Nb-Pd-Au compound Nb₅Pd₄Au (P4/mmm), (110) surface, 5.9 Å film
functional: HSE06
remark: doubtful: it includes the strain energy of another functional's geometry
γ_surf: 2.2 J m-2

Ga₂AlP₂As (P3m1)
functional: HSE06
calculated max. energy gap near E_F: 2.000 eV
calculated energy of the lowest unoccupied state relative to the highest occupied state: 2.000 eV

Li-Rh-Zn compound LiRhZn (Pm)
functional: r2SCAN
length of lattice vector a: 2.903 Å
b: 4.134 Å
cell parameter along the c axis: 6.658 Å
crystal density: 7.463 g/cm³
mean nearest-neighbour distance: 2.578 Å
average nearest-neighbor distance around Li (CN = 14): 2.756 Å

Mg2Sc3Zr (P4/mmm)
functional: PET-MAD-S 1.6 (machine-learned potential)
volume per atom: 24 Å^3/atom

Ba2MnWO6 (I4/mmm), Mo substituting for W, 1 in 4
functional: PBEsol
remark: not the ground state
length of lattice vector a: 5.758 Å
cell parameter along the c axis: 8.014 Å
average nearest-neighbor distance at the 6-coordinate dopant site: 1.946 Å
ΔV/V (per-atom volumes): -1.591 %

beryllium oxide (BeO) (Pm-3n), neutral O vacancy (V_O), 48-atom cell
functional: HSE12
calculated max. energy gap near E_F: 4.917 eV
calculated energy of the lowest unoccupied state relative to the highest occupied state: 4.917 eV
experiment: undoped BeO (P63mc): band gap 10.6 eV

cesium calcium fluoride (Cs₄CaF₅) (I4/m)
functional: SevenNet-l3i5 (machine-learned potential)
remark: without LO-TO splitting
highest-frequency Γ mode without LO–TO splitting: 325 1/cm

strontium ruthenium oxide (SrRuO₃) (R-3c), neutral Ru vacancy (V_Ru), 30-atom cell
functional: HSEsol
total magnetization of the cell: 14 μB
largest local spin magnetic moment μ_spin: 1.644 μB